| crystal | case | theory | remark | reaction energy [eV] |
|---|---|---|---|---|
| N vacancy close to the GaN(0001)/Al2SiO5 interface | 4.1 Å into the GaN from interface 1, the Ga face, (0001), of GaN against Al2SiO5, total charge +1, reaction: the N vacancy + H2 → 2 H on its cations | r2SCAN | one path at one site in one model; the H2 is bound to the site; the start is hardly a minimum; not checked against measurements | -1.78 |
| ordinary Ga–O bond near the interface between the HfO2 film and the GaN(0001) surface | 0.0 Å into the GaN from interface 1, the Ga face, (0001), of GaN against HfO2, total charge 0, reaction: among the atoms of Ga-O + H2, a step that breaks O-Hf, O-Hf, Hf-O, Hf-O, Hf-H, Hf-O, O-Hf and H-H and forms O-H, O-Hf, Hf-O, O-Hf, Hf-O, Hf-O, Hf-H and Hf-O | RPBE | one path at one site in one model; may include a change elsewhere in the stack; not checked against measurements | -0.02 |
| O vacancy in the vicinity of the a-HfO2/a-La2O3 interface | 5.4 Å into the amorphous HfO2 from interface 1, total charge +1, reaction: H in the O vacancy → the vacancy + H on a nearby anion | r2SCAN | one path at one site in one model; not checked against measurements | 2.77 |
| a Ge dangling bond (backed by three Ge) near the interface of GeO2 on Ge(001) | 1.5 Å into the Ge from interface 2, total charge 0, reaction: Ge• + HCl → Ge-Cl + H | RPBE | one path at one site in one model; the released atom ends up bonded, not free; an end point may not be fully relaxed; the path dips below its start; the reactants have a lower arrangement; not checked against measurements | -0.11 |
| O vacancy near the interface of SiO2 on both polar faces of 4H-SiC | 2.6 Å into the amorphous SiO2 from interface 2, the C face, (000-1), of 4H-SiC against SiO2, total charge 0, reaction: Si-Si + H2O → Si-OH + H-Si | RPBE | one path at one site in one model; the reactants have a lower arrangement; not checked against measurements | -1.53 |
| non-defect Si-O bond near the interface of a-SiO2 covered by a-La2O3 | 2.7 Å into the amorphous SiO2 from interface 1, total charge 0, reaction: among the atoms of Si-O + HF, a step that breaks La-F, La-O, La-O, La-O, La-F, O-Si and O-H and forms La-O, La-O, La-O, La-O, La-H, O-H and Si-F | r2SCAN | one path at one site in one model; may include a change elsewhere in the stack; not checked against measurements | 0.55 |
| Ge dangling bond bonded to two Si atoms and one Ge atom near the interface between SiO2 and fully relaxed Si0.25Ge0.75(001) | 1.4 Å into the Si0.25Ge0.75 from interface 1, total charge 0, reaction: Ge-H → bare Ge + H in a nearby bond | RPBE | one path at one site in one model; the same calculation in HSE06 missed its lab check | 1.45 |
| an O vacancy near the interface of monoclinic HfO2(001) on amorphous SiO2 | 0.5 Å into the monoclinic HfO2 from interface 2, total charge +2, reaction: H in the O vacancy + H on a nearby anion → the vacancy + H2 | HISS | one path at one site in one model; an end point may not be fully relaxed; the path dips below its start; not checked against measurements | -0.52 |
| As DB (AsGaIn back-bonded) near Al2O3/In0.5Ga0.5As(001) with As termination | 1.4 Å into the In0.5Ga0.5As from interface 2, the lower As-terminated (001) face of In0.5Ga0.5As against Al2O3, total charge 0, reaction: among the atoms of As-H + HF, a step that breaks As-H, As-H and Al-F and forms As-F and H-H | r2SCAN | one path at one site in one model; the end is hardly a minimum; not checked against measurements | 2.16 |
| In dangling bond (back-bonded to two As and one O) near the Al2O3/In-terminated InAs(001) interface | 0.7 Å into the InAs from interface 2, the lower cation-terminated (001) face of InAs against Al2O3, total charge 0, reaction: In• + NH3 → In-NH2 + H | RPBE | one path at one site in one model; the released atom ends up bonded, not free; a carrier stays in the bands, so the reacting atoms have another charge; not checked against measurements | 1.31 |
| V_N near the interfaces of SiO2 on polar-terminated Al0.25Ga0.75N | 0.7 Å into the Al0.25Ga0.75N from interface 2, the N face, (000-1), of Al0.25Ga0.75N against SiO2, total charge +1, reaction: among the atoms of the N vacancy + H2, a step that breaks Al-H, Ga-H, Ga-H and Si-H and forms Al-H, Ga-H, Ga-H and Si-H | HSE06 | one path at one site in one model; not checked against measurements | 0.00 |
| near-interface Si dangling-bond defect backed by one Si and two O in SiO2 on Si(110) | 1.4 Å into the amorphous SiO2 from interface 1, total charge 0, reaction: Si-H + NH3 → Si-NH2 + H2 | HISS | one path at one site in one model; an end point may not be fully relaxed; the path dips below its start; not checked against measurements | -1.21 |